Q: What does DFT (r2SCAN) give for La3YNi4O10 in Pm (remark: doubtful)?
A: The hole effective mass (harmonic mean over directions) is 6.658 m_e.

Task: estimate the DFT (r2SCAN) result for a neutral Mn interstitial in MnAu₇ intermetallic in I4/mmm (32-atom cell, Au-rich) (remark: doubtful: it includes the strain energy of another functional's geometry).
Answer: E_f 3.1 eV